First-principles data

At the PBEsol+D3(BJ) level, Cs<sub>4</sub>AsP<sub>5</sub> in Cm, no. 8 shows a volume of 33.0 Å³/atom.

According to DFT (PBEsol), Al<sub>3</sub>InPAs<sub>3</sub> in R3m, no. 160 has a volume of 23.5 Å³/atom.

At the HSE06 hybrid DFT level, Sc<sub>Zr</sub> in ZrGe<sub>2</sub>O<sub>6</sub> in C2/c, no. 15 (1-in-4 replacement) shows a net spin moment of the cell of 1 μB.

According to r2SCAN meta-GGA, a substitutional vanadium impurity at the tungsten site (site 2 of 2) in W<sub>3</sub>Ta<sub>2</sub>C<sub>5</sub> in Cm, no. 8 (1-in-9 replacement) has a density of states within about 0.4 eV of the Fermi level of 0.537 states/eV per atom.

According to r2SCAN+D4+SOC, GaBa(100) surface in I4/mmm, no. 139 (14.6 Å thick film) has a theoretical band gap of 0.00 eV.

At the r2SCAN meta-GGA level, Sc<sub>6</sub>GeTe<sub>4</sub>S in C2/m, no. 12 shows a mean distance from S to its 6 nearest neighbours of 2.728 Å and a mean distance from Te to its 6 nearest neighbours of 2.969 Å.

At the r2SCAN+D3(BJ) level, a sheet of VHfS<sub>2</sub>Se<sub>2</sub> in Pm, no. 6 (1L) shows a mean distance to the nearest neighbour of 2.469 Å, a height between the outermost atoms of 3.058 Å, a lattice constant a of 3.525 Å and a lattice constant b of 6.108 Å.

At the DD-RSH-CAM level, v<sub>F</sub><sup>0</sup> in SnLiRbF<sub>6</sub> in P312, no. 149 (calculated in a cell of 27 atoms) shows a theoretical gap between filled and empty levels of 5.636 eV, a net spin moment of the cell of 1 μB and a largest spin moment on one atom of 0.166 μB.

According to r2SCAN meta-GGA, Sn<sub>2</sub>Pd<sub>9</sub>Fe in P4/mmm, no. 123 has a lattice constant a of 3.968 Å and a lattice constant c of 11.80 Å.

According to r2SCAN meta-GGA, Ni8Cu2Au in C2/m has a magnetic moment of 0.45 μB/atom.

At the PET-MAD-S 1.6 (machine-learned potential) level, InPd<sub>2</sub>Th<sub>2</sub> in P4/mbm, no. 127 (remark: without LO-TO splitting) shows a highest zone-center phonon of 154 cm-1.

According to HSE06 hybrid DFT, Al<sub>3</sub>Co<sub>2</sub>Ti(110) surface in P4/mmm, no. 123 (4.0 Å thick film) (remark: doubtful) has a work function of 4.35 eV.

At the DFT (PBEsol) level, P substituting for S (site 1 of 2) in Ba2CaB2S6 in C2/m (1 in 18) shows a substitution energy of 2.58 eV.

According to r2SCAN meta-GGA, BiMgCs in P4/nmm, no. 129 has an elastic Debye temperature of 140.9 K.

According to PET-OMAD-S (machine-learned potential), a neutral Sn-on-Pt antisite (site 2 of 2) in La5Pt2Sn in Fmmm (32-atom cell, from the pure elements) has a formation energy of 0.95 eV.

According to HSE06 hybrid DFT, CoNbP(100) surface in Pnma, no. 62 (12.1 Å thick film) has a density of states within about 0.2 eV of the Fermi level of 0.463 states/eV per atom.

According to HSE06 hybrid DFT, v<sub>Pt</sub><sup>0</sup> in PtIrMg<sub>4</sub>Si<sub>2</sub> in P-6m2, no. 187 (calculated in a cell of 32 atoms) has a density of states within about 0.4 eV of the Fermi level of 0.169 states/eV per atom.

At the TM level, CeSeF in P4/nmm, no. 129 shows a volume of 19.5 Å³/atom.

According to r2SCAN meta-GGA, RhIr<sub>2</sub>Mg<sub>6</sub>(0001) surface in P-3m1, no. 164 (8.4 Å thick film) has a mean distance to the nearest neighbour of 2.638 Å, a distance between the film's outermost nuclei of 7.083 Å and a shortest distance between two atoms of 2.512 Å.

At the optB88-vdW level, Mo<sub>11</sub>W in Immm, no. 71 shows a density of states within about 0.4 eV of the Fermi level of 0.675 states/eV per atom.

According to r2SCAN meta-GGA, Al<sub>3</sub>Fe<sub>3</sub>Mn<sub>2</sub>(010) surface in Immm, no. 71 (5.9 Å thick film) (remark: doubtful: it includes the strain energy of another functional's geometry) has a surface energy of 2.05 J/m2.

At the optB88-vdW level, CaSr<sub>2</sub>Ba<sub>3</sub>(100) surface in Cmmm, no. 65 (9.9 Å thick film) (remark: doubtful) shows a density of states within about 0.2 eV of the Fermi level of 1.361 states/eV per atom.

According to MS0, W<sub>Ge</sub> in thortveitite-type scandium digermanate in C2/m, no. 12 (1-in-6 replacement) has a net spin moment of the cell of 2 μB and a largest spin moment on one atom of 1.386 μB.

At the DFT (PBEsol) level, PtSr<sub>3</sub> in P6<sub>3</sub>22, no. 182 shows a bulk modulus of 22 GPa.

According to HSE06 hybrid DFT, InHg<sub>2</sub>CuSe<sub>4</sub>(010) surface in Cm, no. 8 (8.4 Å thick film) has a theoretical smallest direct gap of 1.459 eV.

According to WC, Zn<sub>3</sub>STe<sub>2</sub> in Imm2, no. 44 (remark: doubtful: it includes the strain energy of another functional's geometry) has a formation energy of -0.42 eV/atom.

At the MACE-MPA-0 (machine-learned potential) level, v<sub>Br</sub><sup>0</sup> in FeCuCl<sub>3</sub>Br in P1, no. 1 (pure-element reservoirs, 24-atom supercell) shows a formation energy of 1.43 eV.

At the HSE12s level, Cu<sub>Pd</sub> (next to 2 Ga, 8 Pd and 2 Zr) in GaPd<sub>6</sub>Zr in P4/mmm, no. 123 (1-in-24 replacement) (remark: doubtful) shows a density of states within about 0.4 eV of the Fermi level of 0.158 states/eV per atom.

At the MACE-MPA-0 (machine-learned potential) level, Mn5Fe in Cmmm shows a formation energy of 0.00 eV/atom.

At the PET-MAD-S 1.6 (machine-learned potential) level, v<sub>Zn</sub><sup>0</sup> (site 1 of 2) in AlZn<sub>2</sub>Ba in R3m, no. 160 (pure-element reservoirs, 32-atom supercell) shows a formation energy of 1.09 eV.

At the r2SCAN+rVV10 level, a neutral Ir-on-Ni antisite in YScIrNi in F-43m (32-atom cell) shows a density of states within about 0.4 eV of the Fermi level of 0.515 states/eV per atom.

According to r2SCAN+rVV10, In<sub>2</sub>NiPt<sub>3</sub>La<sub>2</sub>(11-20) surface in P3m1, no. 156 (6.9 Å thick film) has a work function of 3.42 eV.